DFT results

PBEsol run on NiPdSi2 in Pmn2_1 finished: density of states within about 0.4 eV of the Fermi level = 0.284 states/eV per atom
LDA run on platinum, V_Pt[0], 27-atom cell finished: density of states within about 0.4 eV of the Fermi level = 1.472 states/eV per atom
PBE run on pyrite copper disulfide finished: density of states within about 0.4 eV of the Fermi level = 0.506 states/eV per atom
PBE run on PtPdTe2Se2 in P3m1, S_Se (next to 3 Pt), 25% S finished: density of states within about 0.4 eV of the Fermi level = 0.373 states/eV per atom
LDA run on TaTiZrN3 in P3m1, W_Ta, 1 in 4 finished: density of states within about 0.4 eV of the Fermi level = 0.371 states/eV per atom
r²SCAN run on Al6YLa in P-6m2, Al_i[0], 48-atom cell finished: density of states within about 0.4 eV of the Fermi level = 0.281 states/eV per atom
PBEsol run on NiPd in C2/m, Ag_Ni, 5.56% Ag finished: density of states within about 0.4 eV of the Fermi level = 1.430 states/eV per atom, spin polarisation near the Fermi level = -58.63 %, net spin moment of the cell = 18.06 μB, largest spin moment on one atom = 0.832 μB
PBE run on VTaN2 in P-6 finished: density of states within about 0.4 eV of the Fermi level = 0.235 states/eV per atom
LDA run on Pt3S2Se4 in C2/m, neutral Se-on-S antisite, 27-atom cell finished: density of states within about 0.4 eV of the Fermi level = 0.191 states/eV per atom
PBE run on InB2P2As in I-4m2, V_P[0], 30-atom cell finished: density of states within about 0.4 eV of the Fermi level = 0.179 states/eV per atom
rev-vdW-DF2 run on HfWS2Se2 in P3m1 finished: density of states within about 0.4 eV of the Fermi level = 0.198 states/eV per atom
PBEsol run on NbSiC2 in P6_3mc, V_Nb[0], 32-atom cell finished: density of states within about 0.4 eV of the Fermi level = 0.324 states/eV per atom
PBE run on Pt6SiGe2 in P-6 finished: density of states within about 0.4 eV of the Fermi level = 0.217 states/eV per atom
LDA run on Si4CGe3 in Amm2, C_Si[0] (next to 4 Ge), 32-atom cell finished: density of states within about 0.4 eV of the Fermi level = 0.108 states/eV per atom
r²SCAN run on Al2CdSc4Mg in R-3m, Li_Mg, 1 in 4 finished: density of states within about 0.4 eV of the Fermi level = 0.656 states/eV per atom
LDA run on MnAg2SiO4 in P-3m1, under +3% of biaxial strain in the (0001) plane (on the ordered crystal's own axes) finished: density of states within about 0.4 eV of the Fermi level = 0.231 states/eV per atom, spin polarisation near the Fermi level = -53.39 %, largest spin moment on one atom = 2.567 μB